Relaxed structures from a DFT study of H2O adsorbed on Mo(321) precovered with 2.4 (Cp) per nm²

They can include metastable forms and reference structures, such as a clean host or a free molecule. Learned potentials proposed many of the starting structures, and made any amorphous part.

A slab (C20H22Mo99O), relaxed in rev-vdW-DF2 with the first 45 atoms held:
142
Lattice="13.6343 0 0 -5.9991 12.2436 0 0 0 25" pbc="T T F"
Mo 0 0 6
Mo 2.363 1.36 6
Mo 4.727 2.721 6
Mo 7.09 4.081 6
Mo 9.453 5.442 6
Mo -1.818 6.802 6
Mo 0.545 8.162 6
Mo 2.909 9.523 6
Mo 5.272 10.883 6
Mo 9.271 0.291 6.841
Mo 11.635 1.652 6.841
Mo 0.364 3.012 6.841
Mo 2.727 4.373 6.841
Mo 5.09 5.733 6.841
Mo 7.453 7.093 6.841
Mo -3.818 8.454 6.841
Mo -1.454 9.814 6.841
Mo 0.909 11.175 6.841
Mo 4.908 0.583 7.683
Mo 7.272 1.943 7.683
Mo 9.635 3.304 7.683
Mo -1.636 4.664 7.683
Mo 0.727 6.025 7.683
Mo 3.09 7.385 7.683
Mo 5.454 8.745 7.683
Mo 7.817 10.106 7.683
Mo -3.454 11.466 7.683
Mo 0.545 0.875 8.525
Mo 2.909 2.235 8.525
Mo 5.272 3.595 8.525
Mo 7.635 4.956 8.525
Mo 9.998 6.316 8.525
Mo -1.272 7.677 8.525
Mo 1.091 9.037 8.525
Mo 3.454 10.397 8.525
Mo 5.817 11.758 8.525
Mo 9.817 1.166 9.366
Mo 12.18 2.526 9.366
Mo 0.909 3.887 9.366
Mo 3.272 5.247 9.366
Mo 5.636 6.608 9.366
Mo 7.999 7.968 9.366
Mo -3.272 9.328 9.366
Mo -0.909 10.689 9.366
Mo 1.454 12.049 9.366
Mo 3.09 0.124 10.202
Mo 5.451 1.484 10.218
Mo 7.825 2.835 10.225
Mo 10.18 4.189 10.221
Mo -1.091 5.56 10.215
Mo 1.268 6.923 10.221
Mo 3.637 8.277 10.231
Mo 6 9.635 10.225
Mo -5.276 10.996 10.216
Mo 12.375 0.411 11.034
Mo -3.076 7.207 11.049
Mo 1.117 1.773 11.063
Mo 3.472 3.142 11.08
Mo 5.848 4.503 11.064
Mo 8.21 5.862 11.065
Mo -0.702 8.578 11.073
Mo 1.644 9.941 11.083
Mo 4.029 11.3 11.069
Mo 7.99 0.696 11.881
Mo 10.351 2.036 11.924
Mo -0.906 3.407 11.863
Mo 1.445 4.784 11.896
Mo 3.816 6.146 11.88
Mo 6.173 7.5 11.916
Mo 8.563 8.848 11.865
Mo -2.729 10.219 11.862
Mo -0.383 11.583 11.859
Mo 10.754 5.064 12.741
Mo -4.701 11.848 12.724
Mo 3.637 0.997 12.785
Mo 6.055 2.334 12.767
Mo 8.397 3.679 12.769
Mo -0.538 6.418 12.758
Mo 1.85 7.779 12.787
Mo 4.176 9.139 12.763
Mo 6.584 10.5 12.768
Mo 3.99 4.019 13.446
Mo 6.331 5.321 13.435
Mo 4.496 12.132 13.447
Mo 12.908 1.288 13.519
Mo 8.682 6.697 13.52
Mo -2.568 8.132 13.529
Mo 2.16 10.83 13.451
Mo 1.601 2.597 13.568
Mo -0.231 9.422 13.566
Mo 6.183 0.209 14.188
Mo 2.018 5.634 14.216
Mo 6.791 8.38 14.224
Mo 10.977 2.855 14.305
Mo -0.363 4.306 14.284
Mo -4.505 9.677 14.316
Mo -2.188 11.133 14.286
Mo 8.516 1.537 14.525
Mo 4.343 6.943 14.46
H 8.789 4.937 15.302
H 10.118 5.675 15.5
C 0.487 1.639 15.556
C -1.415 8.502 15.607
O 9.15 5.779 15.696
H 1.024 0.728 15.828
C 12.642 1.711 15.797
C -2.9 8.584 15.81
C 1.046 2.959 15.908
H -0.887 7.589 15.889
C -0.859 9.818 15.961
H 3.651 9.369 16.133
C -1.276 3.114 16.24
H 2.085 3.088 16.223
H 6.887 3.436 16.234
C -3.189 9.995 16.229
H 12.196 0.864 16.326
C 7.076 1.201 16.337
H -3.396 7.766 16.341
C 5.38 7.93 16.264
C 4.001 8.352 16.28
H 0.179 9.956 16.275
H 6.013 0.901 16.41
C 7.528 2.568 16.367
C -0.008 3.812 16.414
H 6.253 8.617 16.377
C -1.917 10.683 16.43
C 5.41 6.513 16.535
C 3.197 7.199 16.519
C 8.212 0.366 16.629
C 8.926 2.562 16.637
H 2.112 7.199 16.642
H 6.309 5.916 16.668
C 4.067 6.072 16.681
H 2.2 11.527 16.726
C 9.344 1.198 16.788
H 9.521 3.447 16.845
H 11.541 3.356 16.926
H 3.757 5.053 16.906
H -4.048 10.245 16.866
H 10.343 0.857 17.042
H 0.143 4.649 17.096
H -1.779 11.545 17.083

A slab (C20H22Mo99O), relaxed in rev-vdW-DF2 with the first 45 atoms held:
142
Lattice="13.6343 0 0 -5.9991 12.2436 0 0 0 25" pbc="T T F"
Mo 0 0 6
Mo 2.363 1.36 6
Mo 4.727 2.721 6
Mo 7.09 4.081 6
Mo 9.453 5.442 6
Mo -1.818 6.802 6
Mo 0.545 8.162 6
Mo 2.909 9.523 6
Mo 5.272 10.883 6
Mo 9.271 0.291 6.841
Mo 11.635 1.652 6.841
Mo 0.364 3.012 6.841
Mo 2.727 4.373 6.841
Mo 5.09 5.733 6.841
Mo 7.453 7.093 6.841
Mo -3.818 8.454 6.841
Mo -1.454 9.814 6.841
Mo 0.909 11.175 6.841
Mo 4.908 0.583 7.683
Mo 7.272 1.943 7.683
Mo 9.635 3.304 7.683
Mo -1.636 4.664 7.683
Mo 0.727 6.025 7.683
Mo 3.09 7.385 7.683
Mo 5.454 8.745 7.683
Mo 7.817 10.106 7.683
Mo -3.454 11.466 7.683
Mo 0.545 0.875 8.525
Mo 2.909 2.235 8.525
Mo 5.272 3.595 8.525
Mo 7.635 4.956 8.525
Mo 9.998 6.316 8.525
Mo -1.272 7.677 8.525
Mo 1.091 9.037 8.525
Mo 3.454 10.397 8.525
Mo 5.817 11.758 8.525
Mo 9.817 1.166 9.366
Mo 12.18 2.526 9.366
Mo 0.909 3.887 9.366
Mo 3.272 5.247 9.366
Mo 5.636 6.608 9.366
Mo 7.999 7.968 9.366
Mo -3.272 9.328 9.366
Mo -0.909 10.689 9.366
Mo 1.454 12.049 9.366
Mo 3.087 0.121 10.217
Mo 5.461 1.477 10.227
Mo 7.817 2.83 10.225
Mo 10.183 4.197 10.216
Mo -1.093 5.562 10.219
Mo 1.272 6.918 10.229
Mo 3.637 8.276 10.225
Mo 5.997 9.635 10.216
Mo -5.27 11.005 10.203
Mo 8.207 5.843 11.034
Mo 4.014 11.296 11.034
Mo 12.387 0.41 11.059
Mo 1.108 1.781 11.08
Mo 3.47 3.143 11.074
Mo 5.846 4.503 11.064
Mo -3.065 7.219 11.072
Mo -0.718 8.583 11.083
Mo 1.667 9.943 11.069
Mo 7.992 0.68 11.927
Mo 10.363 2.05 11.862
Mo -0.905 3.423 11.897
Mo 1.454 4.786 11.882
Mo 3.797 6.141 11.917
Mo 6.196 7.484 11.863
Mo 8.543 8.852 11.866
Mo -2.742 10.225 11.872
Mo -0.365 11.582 11.883
Mo 10.737 5.053 12.748
Mo 6.567 10.484 12.724
Mo 3.691 0.969 12.75
Mo 6.031 2.333 12.778
Mo 8.38 3.711 12.77
Mo -0.517 6.421 12.781
Mo 1.813 7.787 12.76
Mo 4.222 9.137 12.768
Mo -4.736 11.871 12.779
Mo 3.982 3.988 13.445
Mo 2.142 10.774 13.446
Mo 12.86 1.232 13.546
Mo 1.639 2.649 13.506
Mo 6.319 5.347 13.461
Mo 8.703 6.745 13.526
Mo -0.202 9.469 13.451
Mo 4.543 12.17 13.523
Mo -2.6 8.053 13.57
Mo -0.358 4.291 14.212
Mo 4.435 6.999 14.233
Mo -2.177 11.083 14.193
Mo 8.607 1.516 14.304
Mo 10.909 2.949 14.277
Mo 6.767 8.286 14.316
Mo -4.556 9.765 14.295
Mo 6.15 0.172 14.497
Mo 1.959 5.614 14.46
H 1.778 0.81 15.319
C 11.796 0.298 15.543
C 9.855 7.106 15.599
O 1.902 1.72 15.725
H 2.875 1.84 15.709
C 10.32 0.345 15.795
C 8.371 7.177 15.805
H 6.351 11.639 15.812
C 12.338 1.63 15.89
H 10.386 6.191 15.872
C -3.229 8.423 15.959
H 4.679 2.26 16.103
H 1.389 8.132 16.072
C 10.017 1.742 16.241
H -0.265 1.781 16.214
C 1.659 7.094 16.246
C 8.073 8.583 16.233
C 5.269 1.363 16.276
H 7.886 6.337 16.313
C 3.002 6.57 16.27
H -2.193 8.565 16.277
H 3.894 11.732 16.325
C 4.803 0.004 16.393
C 11.271 2.458 16.406
H 3.922 7.19 16.396
C -4.293 9.279 16.435
C 6.681 1.367 16.463
H 7.275 2.279 16.526
C 0.766 6.011 16.482
H -2.245 11.938 16.521
C 2.916 5.16 16.567
H -0.32 6.09 16.551
C 7.094 0.018 16.728
H 3.764 4.501 16.732
C 1.54 4.822 16.679
C -0.051 11.432 16.691
H 9.205 1.974 16.934
H 1.153 3.831 16.912
H 7.214 8.826 16.874
H -0.066 10.36 16.87
H 2.097 11.928 16.974
H 11.411 3.306 17.079
H -4.156 10.13 17.102

A slab (C20H22Mo99O), relaxed in rev-vdW-DF2 with the first 45 atoms held:
142
Lattice="13.6343 0 0 -5.9991 12.2436 0 0 0 25" pbc="T T F"
Mo 0 0 6
Mo 2.363 1.36 6
Mo 4.727 2.721 6
Mo 7.09 4.081 6
Mo 9.453 5.442 6
Mo -1.818 6.802 6
Mo 0.545 8.162 6
Mo 2.909 9.523 6
Mo 5.272 10.883 6
Mo 9.271 0.291 6.841
Mo 11.635 1.652 6.841
Mo 0.364 3.012 6.841
Mo 2.727 4.373 6.841
Mo 5.09 5.733 6.841
Mo 7.453 7.093 6.841
Mo -3.818 8.454 6.841
Mo -1.454 9.814 6.841
Mo 0.909 11.175 6.841
Mo 4.908 0.583 7.683
Mo 7.272 1.943 7.683
Mo 9.635 3.304 7.683
Mo -1.636 4.664 7.683
Mo 0.727 6.025 7.683
Mo 3.09 7.385 7.683
Mo 5.454 8.745 7.683
Mo 7.817 10.106 7.683
Mo -3.454 11.466 7.683
Mo 0.545 0.875 8.525
Mo 2.909 2.235 8.525
Mo 5.272 3.595 8.525
Mo 7.635 4.956 8.525
Mo 9.998 6.316 8.525
Mo -1.272 7.677 8.525
Mo 1.091 9.037 8.525
Mo 3.454 10.397 8.525
Mo 5.817 11.758 8.525
Mo 9.817 1.166 9.366
Mo 12.18 2.526 9.366
Mo 0.909 3.887 9.366
Mo 3.272 5.247 9.366
Mo 5.636 6.608 9.366
Mo 7.999 7.968 9.366
Mo -3.272 9.328 9.366
Mo -0.909 10.689 9.366
Mo 1.454 12.049 9.366
Mo 3.087 0.121 10.216
Mo 5.461 1.476 10.228
Mo 7.816 2.83 10.225
Mo 10.182 4.197 10.216
Mo -1.093 5.563 10.219
Mo 1.272 6.918 10.229
Mo 3.637 8.276 10.225
Mo 5.998 9.635 10.216
Mo -5.27 11.005 10.203
Mo 8.207 5.843 11.034
Mo 4.014 11.296 11.034
Mo 12.387 0.409 11.058
Mo 1.108 1.781 11.079
Mo 3.47 3.142 11.073
Mo 5.846 4.502 11.064
Mo -3.065 7.219 11.072
Mo -0.718 8.583 11.083
Mo 1.667 9.943 11.069
Mo 7.992 0.68 11.928
Mo 10.363 2.05 11.862
Mo -0.905 3.423 11.897
Mo 1.454 4.786 11.881
Mo 3.797 6.141 11.917
Mo 6.196 7.483 11.863
Mo 8.543 8.852 11.866
Mo -2.742 10.225 11.872
Mo -0.366 11.582 11.883
Mo 10.737 5.053 12.748
Mo 6.567 10.483 12.724
Mo 3.692 0.968 12.751
Mo 6.032 2.333 12.78
Mo 8.381 3.71 12.771
Mo -0.517 6.421 12.781
Mo 1.814 7.788 12.759
Mo 4.222 9.137 12.767
Mo -4.735 11.871 12.779
Mo 3.981 3.987 13.445
Mo 2.143 10.774 13.445
Mo 12.861 1.232 13.546
Mo 1.638 2.651 13.504
Mo 6.319 5.346 13.462
Mo 8.703 6.745 13.526
Mo -0.201 9.469 13.451
Mo 4.543 12.17 13.524
Mo -2.6 8.053 13.57
Mo -0.358 4.29 14.211
Mo 4.439 6.992 14.234
Mo -2.178 11.083 14.193
Mo 8.608 1.515 14.306
Mo 10.911 2.947 14.278
Mo 6.768 8.284 14.316
Mo -4.556 9.764 14.295
Mo 6.15 0.167 14.498
Mo 1.956 5.615 14.458
H 1.763 0.822 15.33
C 11.8 0.295 15.542
C 9.855 7.106 15.599
O 1.918 1.731 15.725
H 2.892 1.834 15.654
C 10.324 0.343 15.796
C 8.371 7.177 15.805
H 6.355 11.636 15.809
C 12.343 1.626 15.888
H 10.387 6.191 15.872
C -3.229 8.423 15.959
H 4.696 2.245 16.14
H 1.538 8.173 16.082
C 10.023 1.74 16.242
H -0.259 1.776 16.213
C 8.074 8.582 16.233
C 5.28 1.343 16.294
H 7.887 6.337 16.313
C 3.038 6.503 16.28
C 1.734 7.117 16.253
H -2.193 8.566 16.277
H 3.9 11.73 16.327
C 11.277 2.455 16.406
H 3.999 7.054 16.419
C -4.293 9.279 16.435
C -1.195 12.23 16.397
C 6.694 1.333 16.476
C 0.768 6.098 16.471
H -0.311 6.249 16.515
H -2.246 11.93 16.524
H 7.294 2.239 16.552
C 2.854 5.099 16.561
H 3.652 4.382 16.733
C 1.454 4.855 16.66
C -0.056 11.402 16.681
C 1.098 12.22 16.723
H -0.079 10.328 16.848
H 9.213 1.972 16.938
H 0.999 3.895 16.9
H 7.214 8.825 16.873
H 2.098 11.875 16.96
H 11.419 3.302 17.08
H -4.156 10.13 17.103

A slab (C20H22Mo99O), relaxed in rev-vdW-DF2 with the first 45 atoms held:
142
Lattice="13.6343 0 0 -5.9991 12.2436 0 0 0 25" pbc="T T F"
Mo 0 0 6
Mo 2.363 1.36 6
Mo 4.727 2.721 6
Mo 7.09 4.081 6
Mo 9.453 5.442 6
Mo -1.818 6.802 6
Mo 0.545 8.162 6
Mo 2.909 9.523 6
Mo 5.272 10.883 6
Mo 9.271 0.291 6.841
Mo 11.635 1.652 6.841
Mo 0.364 3.012 6.841
Mo 2.727 4.373 6.841
Mo 5.09 5.733 6.841
Mo 7.453 7.093 6.841
Mo -3.818 8.454 6.841
Mo -1.454 9.814 6.841
Mo 0.909 11.175 6.841
Mo 4.908 0.583 7.683
Mo 7.272 1.943 7.683
Mo 9.635 3.304 7.683
Mo -1.636 4.664 7.683
Mo 0.727 6.025 7.683
Mo 3.09 7.385 7.683
Mo 5.454 8.745 7.683
Mo 7.817 10.106 7.683
Mo -3.454 11.466 7.683
Mo 0.545 0.875 8.525
Mo 2.909 2.235 8.525
Mo 5.272 3.595 8.525
Mo 7.635 4.956 8.525
Mo 9.998 6.316 8.525
Mo -1.272 7.677 8.525
Mo 1.091 9.037 8.525
Mo 3.454 10.397 8.525
Mo 5.817 11.758 8.525
Mo 9.817 1.166 9.366
Mo 12.18 2.526 9.366
Mo 0.909 3.887 9.366
Mo 3.272 5.247 9.366
Mo 5.636 6.608 9.366
Mo 7.999 7.968 9.366
Mo -3.272 9.328 9.366
Mo -0.909 10.689 9.366
Mo 1.454 12.049 9.366
Mo 3.091 0.124 10.202
Mo 5.451 1.484 10.218
Mo 7.825 2.836 10.225
Mo 10.18 4.189 10.221
Mo -1.091 5.56 10.215
Mo 1.268 6.923 10.221
Mo 3.637 8.277 10.23
Mo 6.001 9.635 10.225
Mo -5.276 10.996 10.216
Mo 12.375 0.411 11.034
Mo -3.076 7.207 11.05
Mo 1.116 1.773 11.062
Mo 3.472 3.142 11.08
Mo 5.848 4.504 11.064
Mo 8.209 5.862 11.066
Mo -0.703 8.578 11.072
Mo 1.644 9.941 11.082
Mo 4.03 11.3 11.068
Mo 7.99 0.696 11.879
Mo 10.351 2.036 11.925
Mo -0.906 3.406 11.863
Mo 1.445 4.785 11.896
Mo 3.816 6.146 11.88
Mo 6.173 7.499 11.916
Mo 8.563 8.848 11.865
Mo -2.729 10.219 11.862
Mo -0.383 11.584 11.86
Mo 10.755 5.064 12.741
Mo -4.701 11.848 12.724
Mo 3.637 0.997 12.785
Mo 6.054 2.334 12.766
Mo 8.396 3.679 12.77
Mo -0.539 6.418 12.758
Mo 1.849 7.779 12.785
Mo 4.177 9.141 12.761
Mo 6.584 10.5 12.768
Mo 3.991 4.02 13.446
Mo 6.329 5.322 13.438
Mo 2.16 10.83 13.45
Mo 4.497 12.133 13.446
Mo 12.907 1.289 13.52
Mo 8.68 6.696 13.523
Mo -2.569 8.133 13.529
Mo 1.601 2.596 13.567
Mo -0.23 9.423 13.565
Mo 6.181 0.209 14.188
Mo 2.017 5.633 14.215
Mo 6.795 8.375 14.225
Mo 10.978 2.856 14.308
Mo -0.361 4.305 14.284
Mo -4.503 9.676 14.316
Mo -2.187 11.133 14.286
Mo 8.515 1.536 14.521
Mo 4.336 6.952 14.46
H 8.801 4.931 15.309
H 10.13 5.67 15.495
C 0.486 1.634 15.556
C -1.415 8.501 15.606
O 9.163 5.776 15.696
H 1.019 0.721 15.827
C 12.642 1.716 15.8
C -2.899 8.585 15.811
C 1.054 2.951 15.904
H -0.887 7.587 15.888
C -0.856 9.816 15.959
H 3.773 9.45 16.105
C -1.266 3.121 16.242
H 2.095 3.074 16.217
H 6.954 3.478 16.243
C -3.186 9.995 16.229
H 12.192 0.873 16.334
C 7.058 1.238 16.335
H -3.395 7.767 16.341
C 5.402 7.901 16.264
C 4.053 8.412 16.266
H 0.181 9.953 16.273
H 5.984 0.98 16.397
C 7.562 2.586 16.366
C 0.007 3.812 16.411
H 6.317 8.528 16.39
C -1.913 10.683 16.429
C 5.335 6.487 16.546
C 3.173 7.32 16.505
C 8.161 0.359 16.619
C 8.961 2.525 16.632
H 2.089 7.389 16.595
H 6.191 5.833 16.695
C 3.963 6.137 16.681
H 2.107 11.521 16.715
C 9.327 1.145 16.775
H 9.586 3.387 16.85
H 11.558 3.369 16.933
H 3.583 5.146 16.923
H -4.045 10.246 16.868
H 10.312 0.763 17.021
H 0.164 4.648 17.094
H -1.772 11.543 17.084
